monoclinic Fe<sub>2</sub>Pt (C2/m, no. 12), at 9 gigapascals by r²SCAN -> density of states N(E) averaged over approximately E<sub>F</sub> ± 0.2 eV 0.615 states/eV per atom, electron spin polarization in an energy window around E<sub>F</sub> -54.95 %, highest spin moment of any atom 3.006 μ_B
cubic FeCo<sub>3</sub>N (Pm-3m, no. 221), +1.2% uniaxial deformation along [110] by LDA -> density of states N(E) averaged over approximately E<sub>F</sub> ± 0.2 eV 0.874 states/eV per atom, electron spin polarization in an energy window around E<sub>F</sub> -65.81 %, highest spin moment of any atom 2.990 μ_B